Calculated properties

r2SCAN-D4//ωB97X-D3(BJ) run on gas-phase ion-pair formation e⁻ + Hf(OMe)4(NCMe) → Hf(OMe)3(NCMe)⁺ + OCH3⁻ + e⁻, NCMe: acetonitrile (remark: not checked against measurements) finished: thermodynamic energy threshold E_thr at 0 K = 7.27 eV
PBEsol on rescaled r2SCAN geometries (VASP) run on Al1 Sb1 in #216, Se_Sb at the (111) intrinsic stacking fault, charge +1, relative to its site in the bulk on the polar fault's lower-energy side (remark: not checked against measurements; uncertain by about 0.005 eV from the potential step across the fault) finished: E_site (hexagonal stacking, 0.5 Å from the fault midplane toward the anion face) = 0.003 eV, segregation energy in a hexagonally stacked layer 3.1 Å from the fault centre towards the cation face = 0.000 eV